DFT results

crystal  symmetry  case  theory  remark  result
CoB  Pnma, no. 62  isolated Cu impurity  DFT (r2SCAN)  it replaces Co; with a chemical potential of -0.57 eV for the replaced atom  solution energy relative to the elemental solute 0.60 eV
ordered TiGe$_{0.5}$Si$_{1.5}$  C222$_1$, no. 20  isolated Ga impurity  DFT (r2SCAN)  it replaces Ge; with a chemical potential of 0.0 eV for the replaced atom  solution energy relative to the elemental solute 0.11 eV
1T-TiSe2  P-3m1  dilute Al solute  r2SCAN+rVV10  it replaces Ti; with a chemical potential of -3.91 eV for the replaced atom  solution energy relative to the elemental solute -1.97 eV
CuNb$_4$Si  P4/mcc, no. 124  isolated Ga impurity  DFT (r2SCAN)  it replaces Cu; with a chemical potential of -0.03 eV for the replaced atom  solution energy relative to the elemental solute -1.43 eV
beta-Ta$_2$N  -  isolated S impurity  DFT (r2SCAN)  it replaces N; with a chemical potential of -3.08 eV for the replaced atom  solution energy relative to the elemental solute 0.25 eV
1T'-MoTe$_2$  -  isolated Mg impurity  r2SCAN+rVV10  it replaces Mo; with a chemical potential of -0.87 eV for the replaced atom  solution energy relative to the elemental solute -0.06 eV
face-centered cubic Ir  -  isolated Cu impurity  DFT (r2SCAN)  it replaces Ir  solution energy relative to the elemental solute 0.44 eV; solution energy referenced to the solute chemical potential at saturation 0.44 eV; change in volume on solute incorporation -1.8 Å³ per solute atom; maximum binding energy between the solute and a neighbouring vacancy -0.14 eV
Co2Ge  Pnma  dilute Ga solute  DFT (r2SCAN)  it replaces Ge; with a chemical potential of -0.21 eV for the replaced atom  solution energy relative to the elemental solute -0.17 eV
Nb3Te4  P63/m  dilute Mo solute  r2SCAN+rVV10  it replaces Nb; with a chemical potential of -0.65 eV for the replaced atom  solution energy relative to the elemental solute 0.26 eV
V3Ni  Pm-3n  dilute Au solute  DFT (r2SCAN)  it replaces Ni; with a chemical potential of -0.68 eV for the replaced atom  solution energy relative to the elemental solute -0.16 eV
TiNiSi-type CoMnGe  -  isolated P impurity  DFT (r2SCAN)  it replaces Ge; with a chemical potential of 0.0 eV for the replaced atom  solution energy relative to the elemental solute -1.21 eV
MnAl12  Im-3  dilute Ir solute  DFT (r2SCAN)  it replaces Mn; with a chemical potential of -0.93 eV for the replaced atom  solution energy relative to the elemental solute -2.46 eV
Ni$_2$YGe$_2$  I4/mmm, no. 139  isolated Co impurity  DFT (r2SCAN)  it replaces Ni; with a chemical potential of -0.61 eV for the replaced atom  solution energy relative to the elemental solute -0.25 eV
In$_5$Ru$_4$La$_9$  I4/mmm, no. 139  isolated Ga impurity  DFT (r2SCAN)  it replaces In; with a chemical potential of -0.9 eV for the replaced atom  solution energy relative to the elemental solute -0.96 eV
Al$_8$ZrC$_7$  R-3m, no. 166  isolated Sb impurity  DFT (r2SCAN)  it replaces Al; with a chemical potential of -0.39 eV for the replaced atom  solution energy relative to the elemental solute 2.23 eV
Cu$_4$MgY  F-43m, no. 216  isolated Si impurity  DFT (r2SCAN)  it replaces Cu; with a chemical potential of -0.24 eV for the replaced atom  solution energy relative to the elemental solute -0.95 eV